Calculated properties

At the r2SCAN meta-GGA level, Sc6Mg2B8F in No. 164 shows a calculated density of 3.26 g cm⁻³, an energy relative to competing phases of 39 meV per atom, an energy of cohesion of 5.53 eV atom⁻¹ and an electronic DOS g(EF) of 0.40 per eV per atom.
At the r2SCAN meta-GGA level, ScVO3 in No. 62 shows a calculated density of 4.66 g cm⁻³, an energy relative to competing phases of 40 meV per atom and an energy of cohesion of 6.65 eV atom⁻¹.
At the r2SCAN meta-GGA level, TiTaMo in No. 8 shows a calculated density of 10.75 g cm⁻³, an energy relative to competing phases of 63 meV per atom, an energy of cohesion of 6.16 eV atom⁻¹ and an electronic DOS g(EF) of 1.29 per eV per atom.
According to r²SCAN+rVV10, Sc2Cr2GeO11 in No. 148 has a calculated density of 2.99 g cm⁻³, an energy relative to competing phases of 83 meV per atom and an energy of cohesion of 5.61 eV atom⁻¹.
At the HSE06+D3 level, NiSn3Sb4 in No. 121 shows a calculated density of 6.15 g cm⁻³ and an energy relative to competing phases of 181 meV per atom.
According to r2SCAN meta-GGA, Sc2WRu5B2 in No. 127 has a calculated density of 9.95 g cm⁻³, an energy relative to competing phases of -44 meV per atom, an energy of cohesion of 6.56 eV atom⁻¹ and an electronic DOS g(EF) of 0.60 per eV per atom.
At the r2SCAN meta-GGA level, K2Sc6S9 in P-31m shows a calculated density of 2.79 g cm⁻³, an energy relative to competing phases of 19 meV per atom, an energy of cohesion of 5.20 eV atom⁻¹ and an electronic DOS g(EF) of 0.30 per eV per atom.
At the r²SCAN+U level, MgFe3Ge2O8 in No. 166 shows a calculated density of 5.23 g cm⁻³ and an energy relative to competing phases of -3 meV per atom.
According to r²SCAN+rVV10, RbMg2AsI2 in No. 115 has a calculated density of 3.71 g cm⁻³, an energy relative to competing phases of 112 meV per atom and an energy of cohesion of 2.83 eV atom⁻¹.
At the rev-vdW-DF2 level, ordered W0.5Mo0.5S2 in No. 62 shows a calculated density of 6.28 g cm⁻³ and an energy relative to competing phases of -2 meV per atom.
According to r2SCAN meta-GGA, RhAlGe in No. 216 has a calculated density of 6.81 g cm⁻³, an energy relative to competing phases of 243 meV per atom, an energy of cohesion of 4.84 eV atom⁻¹ and an electronic DOS g(EF) of 0.47 per eV per atom.
At the r2SCAN meta-GGA level, Na5CuP2 in No. 194 shows a calculated density of 2.26 g cm⁻³, an energy relative to competing phases of 13 meV per atom and an energy of cohesion of 2.47 eV atom⁻¹.
At the DFT (PBEsol) level, Sc4Ru3Sn in P4/mmm shows a calculated density of 7.25 g cm⁻³, an energy relative to competing phases of 36 meV per atom and an electronic DOS g(EF) of 0.62 per eV per atom.
At the r2SCAN meta-GGA level, Ru4GaAl4Ge in No. 25 shows a calculated density of 8.00 g cm⁻³, an energy relative to competing phases of 3 meV per atom, an energy of cohesion of 5.26 eV atom⁻¹ and an electronic DOS g(EF) of 0.26 per eV per atom.
According to r2SCAN meta-GGA, YTiAl in I4/mmm has a calculated density of 3.98 g cm⁻³, an energy relative to competing phases of 77 meV per atom, an energy of cohesion of 4.41 eV atom⁻¹ and an electronic DOS g(EF) of 0.83 per eV per atom.
At the r2SCAN meta-GGA level, SrCu2Si2 in No. 139 shows a calculated density of 5.21 g cm⁻³, an energy relative to competing phases of 16 meV per atom, an energy of cohesion of 4.16 eV atom⁻¹ and an electronic DOS g(EF) of 0.31 per eV per atom.